Calculated properties

Formula & Symmetry & Case & Method & Remark & Result & lab value \\
\hline
NbMoSSe3 & P3m1 & Cl_S (next to 3 Nb), 1 in 6 & PET-MAD-S 1.6 (machine-learned potential) & doubtful: it includes the strain energy of another functional's geometry & substitution energy -0.73 eV & - \\
WMoN (11-20) surface & R3m & 7.2 Å film & PBEsol & - & work function 4.29 eV & - \\
zinc-blende GaSb & F-43m & Pb substituting for Ga, 1 in 16 & PW91 & doubtful: it includes the strain energy of another functional's geometry & substitution energy 0.91 eV & - \\
α-GeSe & Pnma & sheet, 2 layers & rev-vdW-DF2 & - & mean distance to the nearest neighbour 2.552 Å; height between the outermost atoms 8.120 Å; mean spacing of the layers 5.543 Å & - \\
orthorhombic PtSi & Pnma & (010) surface, 7.3 Å film & SevenNet-l3i5 (machine-learned potential) & - & surface energy 1.21 J/m2 & - \\
chalcopyrite CuGaSe2 & - & - & PBE & - & formation energy -0.49 eV/atom & formation enthalpy = -316.6 kJ/mol \\
Ga4TeSeS2 & Cm & sheet, 1 layer & r²SCAN+D3(BJ) & - & cleavage energy 0.26 J/m2 & - \\
Pt2SSe3 & P3m1 & - & PBE+D3(BJ) & - & density of states within about 0.4 eV of the Fermi level 0.230 states/eV per atom & - \\